Computed values

1. Pt8NbTa3 (Immm): r2SCAN+SOC (remark: doubtful: it includes the strain energy of another functional's geometry) alloy formation enthalpy from the I4/mmm parent compounds TaPt2 and NbPt2 0.131 meV per atom